Simulation summary

According to RPBE-D3//r²SCAN+rVV10, PH3 precursor or reactant on an unpassivated α-MoO3(010) surface (non-dissociative adsorption, θ = 0.77 nm⁻²) (remark: not checked against measurements) has an E_ads (negative for stable adsorption) of -0.33 eV. At the r²SCAN level, an O atom (of a hydroxyl; neighbours Ga at 2.09 Å (which has 5 O), Ga at 2.10 Å (5 O), Zn at 2.15 Å (4 O); H at 0.968 Å; 0.97 Å from the defect) at interstitial H (charge +1; as a hydroxyl; nearest metals Ga at 2.4 Å, Ga at 2.5 Å, Ga at 2.5 Å, Ga at 2.6 Å and Zn at 2.8 Å) in low-density amorphous InGaZnO4 (5.24 g/cm³) (remark: such values missed their lab check; a learned potential made the glass) shows an electric quadrupole coupling constant C_Q of the O-17 nucleus of -5.98 MHz and an electric-field-gradient (EFG) asymmetry η of 0.66. At the r²SCAN level, glide on (111) with slip vector 1/2[1-10] in InAs [#216] (slip between the closely spaced atomic planes (glide set)) (remark: not checked against measurements) shows an unstable stacking fault energy γ_usf with in-plane relaxation also allowed of 1043 mJ/m² and a fractional slip displacement at the energy maximum, with lateral as well as normal relaxation of 0.25. According to scalar-relativistic r²SCAN, the Cl–Cr pair (neutral atoms, isolated) (lowest-energy electronic solution found, vs. two non-interacting atoms) (remark: not checked against measurements) has an interatomic potential at 0.2 Å of 7853.4 eV, an interatomic potential at 0.25 Å of 5006.4 eV, an interatomic potential at 0.3 Å of 3283.2 eV, an interatomic potential at 0.35 Å of 2239.1 eV, an interatomic potential at 0.4 Å of 1575.4 eV and an interatomic potential at 0.45 Å of 1137.1 eV. At the ωB97X-D3(BJ) level, gaseous Ru(Me-amd)2(CO)2⁺ (doublet, cation of: dicarbonylbis(N,N'-dimethylacetamidinato)ruthenium) shows a widest C–Ru–N angle of 167 degrees, a narrowest N–Ru–N angle of 62 degrees and a largest N–Ru–N bond angle of 156 degrees. At the HSE06 level, an adatom of O on free-standing monolayer WS2 (2H) under 4% biaxial tension shows a favored charge state with the Fermi energy at the gap centre of 0.00 e and a lone stable charge state of 0.00 e. At the LC-ωPBE-D3(BJ)/SMD//B3LYP-D4 with no outer waters level, the aqueous conversion of [Ni(H2NSO3)(H2O)5]⁺ (octahedral, triplet, ligand bound by 1 amide N) to [Ni(H2NSO3)(H2O)4]⁺ (octahedral, triplet, ligand bound by 1 amide N and 1 sulfuryl O) (balanced by liquid water; ligand, in any protonation state: sulfamate) (remark: not checked against measurements; a structure keeps a stray imaginary mode) shows a standard Gibbs free energy change at 25 °C of 15.6 kJ mol⁻¹. At the rev-vdW-DF2 level, CF2C(O)O(ads) on Cu(111) shows a total net Bader charge summed over the adsorbate atoms of -0.98 e, a ΔΦ_ads at an area of 0.9 nm² per adsorbate of 0.71 eV and an upper end of the adsorbate's harmonic vibrational spectrum of 1440 cm^-1.